Simulation summary

formula	symmetry	case	functional	remark	total magnetization of the cell [μB]	largest atomic spin magnetic moment [μB]
Ti2Cl3Br3	-	Ru_{Ti} in a sheet, 1/8 substitution	PBE	-	6	0.774
ScInSi2O7	C2	Zn_{In}, 1/4 substitution	PBE	-	1	0.140
HfSi7C8	Pm	V_{C}^× (site 7 of 8), 32-atom host supercell	r2SCAN+rVV10	doubtful: the moment doesn't fit the electron count, so bands are partly filled on this k-mesh	0.625	0.034
Ca4Hf3ZrS12	Pm	neutral S vacancy (site 10 of 12), 40-atom cell	PBE	doubtful: the moment doesn't fit the electron count, so bands are partly filled on this k-mesh	0.590	0.155